Calculated properties

Q: What does DFT (PBEsol) give for CoNiAl2 (P3m1)?
A: The magnetic moment is 0.3 Bohr magnetons per atom.

Task: estimate the DFT (r2SCAN) result for Sr3RuFeO6 (R-3c, rhombohedral).
Answer: magnetic moment 0.5 Bohr magnetons per atom

Task: estimate the DFT (PBEsol) result for HgCr2S4 (Fd-3m) (+0.5% uniaxial strain along [001]).
Answer: magnetic moment 0.9 Bohr magnetons per atom
In the lab, unstrained HgCr2S4 (spinel, Fd-3m) shows a saturation moment per atom of 0.78 μB (in a saturating field, metamagnetic, spiral order in zero field).

Task: estimate the PBE+U result for SmLaRh2Cu2 (Imm2, orthorhombic).
Answer: magnetic moment 1.0 Bohr magnetons per atom